r2SCAN run on SrGd2F8 (C2/m, #12) finished: mh at 9° to [100] = 3.4 m₀, mh* along b = 5.5 m₀, mh* (9° from c*) = 29 m₀
r2SCAN run on LiGeSbO5 (C2/c, #15) finished: m*h (4° off [101]) = 2.0 m₀, m*h (12° off [10−1]) = 4.0 m₀, mh* along b = 5.0 m₀
r2SCAN run on hafnium oxysulfate (C2/c, #15) finished: m*h (∥ [10−1]) = 1.5 m₀
r2SCAN+U run on orthorhombic β-sodium vanadyl phosphate finished: mh* along b = 7.7 m₀, mh* along c = 39 m₀
r2SCAN run on zinc sulfide (P3m1, #156) finished: mh (∥ ab) = 1.1 m₀, mh* along c = 2.4 m₀; vs experiment: ZnS (phase not stated): hole mass = 1.4 m_e (along c); ZnS (α, P63mc): hole mass = 0.5 m_e (in the basal plane)
r2SCAN+rVV10 run on KLiWS4 (P21/m, #11) finished: mh* along b = 0.60 m₀, effective hole mass along a direction tilted 20° from the normal to the b–c plane = 2.7 m₀, valence-band hole effective mass at an angle of 20° to c = 9.2 m₀
r2SCAN run on tin dioxide (Pbcn, #60) finished: mh* along b = 1.2 m₀, hole effective mass along a = 8.5 m₀, mh* along c = 9.8 m₀
r2SCAN+rVV10 run on Cm(NO3)(OH)2 (P21, #4) finished: mh* along b = 11 m₀, hole effective mass along a = 25 m₀
r2SCAN+rVV10 run on Cu2GaCl6 (P-1, #2) finished: mh at 14° to [100] = 1.6 m₀, hole effective mass mh* at 14° from the b* axis = 4.6 m₀, mh* (4° from c*) = 27 m₀
r2SCAN run on Zr(Se2O5)(SeO4) (Cc, #9) finished: effective hole mass along a direction tilted 6° from the normal to the b–c plane = 3.1 m₀, mh* along b = 10 m₀, valence-band hole effective mass at an angle of 6° to c = 16 m₀
r2SCAN+rVV10 run on C10H10Cu3N4O12 (P21/c) finished: mh* along b = 11 m₀, hole effective mass perpendicular to the bc plane = 29 m₀, mh* along c = 33 m₀
r2SCAN+rVV10 run on CsAlTe3 (P21/c, #14) finished: effective hole mass along a direction tilted 2° from the normal to the b–c plane = 0.73 m₀, mh* along b = 0.88 m₀, valence-band hole effective mass at an angle of 2° to c = 2.6 m₀
r2SCAN+rVV10 run on AgMg2InTe4 (I-42m, #121) finished: mh (∥ ab) = 0.75 m₀, mh* along c = 0.83 m₀
r2SCAN+rVV10 run on Cs4AuBr2Cl (P2/m) finished: mh* along b = 2.2 m₀, m*h (2° off [10−1]) = 5.1 m₀, m*h (2° off [101]) = 13 m₀
r2SCAN+rVV10 run on YBiTe3 (R3m) finished: mh (∥ ab) = 0.65 m₀, mh* along c = 0.55 m₀
r2SCAN run on YAuOSe (P21, #4) finished: mh* along b = 0.66 m₀, mh at 3° to [100] = 0.79 m₀, mh* (3° from c*) = 6.2 m₀